Calculated properties

At the DD-PBE0 on HSE06 geometries level, a vacancy of Al in θ-Al2O3 (C2/m) (charge +2, spin 3/2, on the Al site with 4 O at a mean 1.77 Å, about C1 symmetry, nucleus: Al with 6 O at 1.85 to 2.00 Å, 1.9 Å from the atom with the most spin, mean of 2 alike) (remark: a lower, rearranged state exists; the state is in doubt; the ground state is unsure) shows an e²qQ/h of ²⁷Al of 3.65 MHz and a net unpaired spin inside the atomic Voronoi polyhedron of -0.005 electrons.